First-principles data

We ran r2SCAN on tetragonal La3O4Br (space group P4/mmm, no. 123) (remark: doubtful) and found that its reciprocal of the direction-averaged inverse hole effective mass is 1.912 m₀. When rhombohedral MgCd2Hg2S5 (magnesium cadmium mercury sulfide) (space group R3m, no. 160) is calculated with BEEF-vdW, the reciprocal of the direction-averaged inverse hole effective mass is 0.237 m₀. When RbK3SeSO6 (space group P3m1) is calculated with PBEsol (remark: doubtful), the reciprocal of the direction-averaged inverse hole effective mass is 6.088 m₀. When monoclinic Mg4ZnCdO6 (magnesium zinc cadmium oxide) (space group C2/m, no. 12) is calculated with LDA, the reciprocal of the direction-averaged inverse hole effective mass is 1.440 m₀, the G_H is 105.1 GPa, the Young's modulus (Voigt–Reuss–Hill average) is 261.2 GPa, the largest normal-mode wavenumber at the simulation cell's Brillouin-zone center is 577.5 cm-1, the ΔE_mix vs. Immm Mg2CdO3 and Immm Mg2ZnO3 is 8.598 meV per atom and the isotropic Poisson ratio (VRH) is 0.242. When rhombohedral FrBiCl6 (francium bismuth chloride) (space group R-3, no. 148) is calculated with HSE06 (remark: doubtful), the reciprocal of the direction-averaged inverse hole effective mass is 6.485 m₀. We ran SCAN+rVV10 on monoclinic Sn2Pt2S7Te (space group Cm, no. 8) and found that its reciprocal of the direction-averaged inverse hole effective mass is 0.413 m₀. When CsPbIrH6 (space group P3m1) is calculated with rMGGAC, the reciprocal of the direction-averaged inverse hole effective mass is 2.471 m₀. When Pb5Se4Te (space group C2/m) is calculated with HISS (remark: doubtful), the reciprocal of the direction-averaged inverse hole effective mass is 0.130 m₀. We ran PBEsol on Ba2ScAuO6 (space group Fm-3m) and found that its reciprocal of the direction-averaged inverse hole effective mass is 2.725 m₀, its G_H is 87.58 GPa, its Young's modulus (Voigt–Reuss–Hill average) is 220.3 GPa, its elastic stiffness c11 is 278.9 GPa and its elastic stiffness c12 is 88.10 GPa. When trigonal ordered AlP0.875As0.125 (space group P3m1, no. 156) is calculated with r2SCAN, the reciprocal of the direction-averaged inverse hole effective mass is 0.435 m₀. We ran LDA on tetragonal lithium indium sulfide (space group P-4m2, no. 115) and found that its reciprocal of the direction-averaged inverse hole effective mass is 0.523 m₀, its G_H is 18.05 GPa, its Young's modulus (Voigt–Reuss–Hill average) is 47.93 GPa, its elastic stiffness c11 is 91.49 GPa and its elastic stiffness c12 is 22.65 GPa. We ran r2SCAN on cubic MgScIrGe (magnesium scandium iridium germanide) (space group F-43m, no. 216) and found that its reciprocal of the direction-averaged inverse hole effective mass is 0.373 m₀. When orthorhombic MgAu2SiSe4 (space group Pmn2_1, no. 31) is calculated with PBEsol (remark: doubtful), the reciprocal of the direction-averaged inverse hole effective mass is 0.542 m₀. We ran PBEsol on monoclinic K2Mg2AsP (space group P2_1/m, no. 11) (2 + 2 superlattice) (remark: doubtful) and found that its reciprocal of the direction-averaged inverse hole effective mass is 0.679 m₀. We ran PBEsol on orthorhombic Rb2K3NaO2Te (space group Pmm2, no. 25) (remark: doubtful) and found that its reciprocal of the direction-averaged inverse hole effective mass is 1.971 m₀. When rhombohedral K2BaW2O8 (potassium barium tungsten oxide) (space group R-3m, no. 166) is calculated with WC (remark: doubtful), the reciprocal of the direction-averaged inverse hole effective mass is 3.810 m₀. We ran r2SCAN+D3(BJ) on LiYBr4 (space group C2/m) (remark: doubtful) and found that its reciprocal of the direction-averaged inverse hole effective mass is 1.406 m₀. We ran HLE17 on orthorhombic Ga3AlAsSb3 (space group Pmm2, no. 25) (remark: doubtful: the gap is so narrow that the bands may be inverted) and found that its reciprocal of the direction-averaged inverse hole effective mass is 0.059 m₀. When triclinic NaAlP2Se3S3 (space group P1, no. 1) is calculated with rVV10, the reciprocal of the direction-averaged inverse hole effective mass is 1.095 m₀, the G_H is 15.14 GPa, the Young's modulus (Voigt–Reuss–Hill average) is 38.50 GPa, the largest normal-mode wavenumber at the simulation cell's Brillouin-zone center is 506.1 cm-1, the ΔE_mix vs. C2 NaAlP2Se6 and C2 NaAlP2S6 is 5.852 meV per atom and the isotropic Poisson ratio (VRH) is 0.272. We ran LDA on orthorhombic Ba2SrO3 (barium strontium oxide) (space group Immm, no. 71) (remark: doubtful) and found that its reciprocal of the direction-averaged inverse hole effective mass is 0.886 m₀. When tetragonal Rb2AsCl5 (space group I4mm, no. 107) is calculated with TPSS (remark: doubtful), the reciprocal of the direction-averaged inverse hole effective mass is 2.909 m₀. When trigonal Pb3ZnS3Se (space group P3m1, no. 156) is calculated with r2SCAN, the reciprocal of the direction-averaged inverse hole effective mass is 0.715 m₀. We ran PBEsol on tetragonal BeZn4Se5 (beryllium zinc selenide) (space group I-4, no. 82) and found that its reciprocal of the direction-averaged inverse hole effective mass is 0.271 m₀, its G_H is 32.68 GPa, its Young's modulus (Voigt–Reuss–Hill average) is 84.45 GPa, its elastic stiffness c11 is 103.7 GPa and its elastic stiffness c12 is 45.16 GPa. We ran LDA on HgMgS2 (space group P3m1) and found that its reciprocal of the direction-averaged inverse hole effective mass is 0.303 m₀, its G_H is 16.32 GPa, its Young's modulus (Voigt–Reuss–Hill average) is 45.10 GPa, its elastic stiffness c11 is 87.69 GPa and its elastic stiffness c12 is 56.25 GPa.